DFT results

Ge/ZnSe heterostructure, strained to Si0.0625Ge0.9375 (110) by HSE06 + SOC => valence band offset of Ge with respect to ZnSe 1.563 eV, theoretical energy gap of Ge 0.698 eV, theoretical energy gap of ZnSe 2.331 eV [experiment: the interface of Ge with ZnSe: valence band offset 1.52 eV (in size)]
Im-3m Ta(110)/P-4m2 AlGaAs2(100) [zincblende (110)] junction by r2SCAN+rVV10 => shortest interatomic distance across the interface 2.48 Å, interface dipole potential 0.67 eV